| crystal | system | theory | remark | result |
|---|---|---|---|---|
| α-cristobalite SiO2(101) with 4.9 single silanols per nm² | reaction O-AlEt2* → O-Al(CH2CH2)* + C2H6 (hydrogen transfer between ligands; following O-H* + AlEt3 → O-AlEt2* + C2H6; the grafted Al is bonded to one O and one OH of the surface), 1.63 nm² cell | r2SCAN+rVV10 | - | transition-state interatomic distance of the H–C bond made in the reaction 1.36 angstrom; transition-state interatomic distance of the Al–C bond made in the reaction 2.06 angstrom; transition-state interatomic distance of the C–H bond broken in the reaction 1.68 angstrom; transition-state interatomic distance of the Al–C bond broken in the reaction 2.27 angstrom; lower bound on ν_imag at the transition state 1208 cm⁻¹ |
| amorphous Al2O3 surface with an OH density of 7.2 nm⁻² | reaction C4H11O3Si* + H* → C4H10 + H2O3Si* at a full inhibitor layer of butyltrihydroxysilane (bound by Si(nBu)(OH)3 + OH* → SiC4H11O3* + H2O; 3.6 per nm²), 1.11 nm² cell | r2SCAN+rVV10 | one patch of a glass that a learned potential made; the slab has a lower form | dTS(H–C) of the bond formed in the reaction 1.38 angstrom; Si–C separation at the saddle point for the bond that breaks 2.11 angstrom; O–H separation at the saddle point for the bond that breaks 1.26 angstrom; lower bound on ν_imag of the transition state 1248 cm⁻¹; Ea(with ZPE) − Ea(without ZPE) -0.13 eV |
| β-Si3N4(0001) with 6.0 OH and 6.0 NH per nm² | reaction O-H* + Mo(C6H6)2 → O-Mo(C6H6)(C6H6·H)*, 1.50 nm² cell | r2SCAN+rVV10 | the slab has a lower form | dTS(H–C) of the bond formed in the reaction 1.13 angstrom; dTS(Mo–O) of the bond formed in the reaction 3.09 angstrom; O–H separation at the saddle point for the bond that breaks 1.88 angstrom; lower bound on ν_imag of the transition state 195 cm⁻¹; ΔZPE‡ relative to the separated reactants 0.01 eV |